Computed values

Crystal & Symmetry & System & Method & Surface energy σ [J/m2] \\
\hline
tetragonal CuAlSn$_{2}$As$_{4}$(112) & #121 & - & DFT-r2SCAN & 0.8 \\
majindeite (Mg$_{2}$Mo$_{3}$O$_{8}$) & - & (11$\bar{2}$0)-oriented surface & DFT-r2SCAN & 1.5 \\
cubic TlRh$_{2}$O$_{4}$(111) & #227 & - & DFT-r2SCAN & 0.8 \\
corundum-type V2O3 & R-3c & (11-20) surface & DFT-r2SCAN & 1.5 \\